Task: estimate the DFT (r2SCAN) result for V₂PtGa (space group P4/mmm).
Answer: interband ε2 (0.5 eV) 52, interband ε2 (0.75 eV) 22, interband ε2 (1 eV) 22, interband ε2 (1.25 eV) 28, interband ε2 (1.5 eV) 26 and interband ε2 (2 eV) 23

Task: estimate the DFT (r2SCAN) result for LaNi₂Si₂ (space group I4/mmm).
Answer: interband ε2 (3 eV) 12 and interband ε2 (5 eV) 10

Task: estimate the DFT (r2SCAN) result for YSc3Rh (space group Pmmn).
Answer: interband ε2 (3 eV) 12 and interband ε2 (5 eV) 6.9

Q: What does DFT (r2SCAN) give for CaLaIrCu (space group Amm2)?
A: The interband ε2 (0.5 eV) is 30, the interband ε2 (0.75 eV) is 25, the interband ε2 (1 eV) is 25, the interband ε2 (1.25 eV) is 29, the interband ε2 (1.5 eV) is 26 and the interband ε2 (2 eV) is 18.

Task: estimate the DFT (r2SCAN) result for CuAg₂Au₆ (space group C2/m).
Answer: interband ε2 (0.5 eV) 73, interband ε2 (0.75 eV) 27, interband ε2 (1 eV) 10, interband ε2 (1.25 eV) 5.0, interband ε2 (1.5 eV) 2.9 and interband ε2 (2 eV) 3.2

Task: estimate the DFT (r2SCAN) result for LiScGe (space group P6̄2m).
Answer: interband ε2 (3 eV) 11 and interband ε2 (5 eV) 7.1

Q: What does DFT (r2SCAN) give for Y₃CuGa₁₂ (space group P4/mmm)?
A: The interband ε2 (0.5 eV) is 95, the interband ε2 (0.75 eV) is 63, the interband ε2 (1 eV) is 59, the interband ε2 (1.25 eV) is 55, the interband ε2 (1.5 eV) is 48 and the interband ε2 (2 eV) is 34.

Q: What does DFT (r2SCAN) give for TiNi2Si3 (space group I4/mmm)?
A: The interband ε2 (3 eV) is 18 and the interband ε2 (5 eV) is 11.

Task: estimate the DFT (r2SCAN) result for URhAl (space group P6̄2m).
Answer: interband ε2 (3 eV) 16 and interband ε2 (5 eV) 11

Q: What does DFT (r2SCAN) give for La₃Ir₄Ga₇ (space group C2/m)?
A: The interband ε2 (0.5 eV) is 84, the interband ε2 (0.75 eV) is 55, the interband ε2 (1 eV) is 38, the interband ε2 (1.25 eV) is 31, the interband ε2 (1.5 eV) is 28 and the interband ε2 (2 eV) is 21.

Q: What does r2SCAN+rVV10 give for Sr₂C₂At (space group C2/c)?
A: The interband ε2 (3 eV) is 1.4 and the interband ε2 (5 eV) is 2.9.

Task: estimate the DFT (r2SCAN) result for K2Zn3ScF12 (space group R-3m).
Answer: interband ε2 (0.5 eV) 9.7, interband ε2 (0.75 eV) 0.98, interband ε2 (1 eV) 0.11, interband ε2 (1.25 eV) 0.21, interband ε2 (1.5 eV) 0.46 and interband ε2 (2 eV) 0.49